Computed values

We ran HSE on Hf<sub>2</sub>MoSe<sub>6</sub> [C2/m, no. 12] and found that its magnetic moment per atom is 0.2 μ_B/atom.
We ran GGA-PBEsol on Cu<sub>7</sub>Cd [Fm-3m, no. 225] and found that its density of states within about 0.2 eV of the Fermi energy is 0.312 states/eV per atom.
We ran AM05 on LaFe<sub>4</sub>Al<sub>8</sub> [I4/mmm, no. 139] (-2.25% biaxial strain in the (001) plane, other dimensions held) and found that its density of states within about 0.4 eV of the Fermi energy is 0.630 states/eV per atom, its spin polarization near the Fermi level is -28.81 % and its maximum local spin moment is 1.414 μB.
When Co<sub>2</sub>Ag<sub>3</sub>Al<sub>3</sub> [P4/mmm, no. 123] is calculated with HSE (remark: doubtful), the volume is 15 Å3/atom.
We ran AM05 on LiCu<sub>3</sub>ZrTe<sub>4</sub> [P-43m, no. 215] (+2.4% shear strain between [001] and [110]) and found that its strain energy per atom is 0.530 meV atom⁻¹ and its τ is 0.299 GPa.
When CaBeZn<sub>2</sub>S<sub>4</sub> [I-42m, no. 121] is calculated with optB86b-vdW (remark: doubtful: it includes the strain energy of another functional's geometry), the formation enthalpy is -1.2 eV atom⁻¹.
We ran r²SCAN on Ag<sub>3</sub>Sn<sub>2</sub>Sb [P4/mmm, no. 123] (remark: doubtful) and found that its reflectance at 589 nm is 72.25 %, its index of refraction n for 589 nm light is 2.099 and its imaginary part of the refractive index at 589 nm is 4.545.
We ran HSE on Ta<sub>2</sub>Ag<sub>2</sub>C [R-3m, no. 166] and found that its bulk modulus B is 150 GPa.
We ran rigid-ion Morse (force field) on Li<sub>14</sub>Mn<sub>2</sub>O<sub>9</sub> [P-3, no. 147] (+1% biaxial strain in the (0001) plane) and found that its volume is 10 Å3/atom.
When Al<sub>5</sub>NPAs<sub>3</sub> [R3m, no. 160] is calculated with r²SCAN, the volume is 20 Å3/atom.
When ordered Ba<sub>2</sub>AuSb<sub>0.5</sub>P<sub>0.5</sub> [P2/m, no. 10] is calculated with r²SCAN, the electron band mass is 0.29 m_0.
We ran r2SCAN+D3(BJ) on TiRuSi [Pnma] (-2% uniaxial strain along [010]) and found that its calculated bandgap is 0.0 eV.
We ran GGA-PBEsol on ScFeSi [Pnma, no. 62] and found that its formation enthalpy is -0.8 eV atom⁻¹.
When ordered Hf<sub>0.5</sub>Zr<sub>0.5</sub>V<sub>3</sub>Ge<sub>2</sub> [Amm2, no. 38] is calculated with HSE, the density of states within about 0.4 eV of the Fermi energy is 0.327 states/eV per atom.
We ran r²SCAN on HfV2Ta6C6 [Immm] and found that its volume is 13 Å3/atom.
When Ga6P2AsSb3 [P3m1] (-1% biaxial strain in the (0001) plane) is calculated with HSE, the volume is 24 Å3/atom.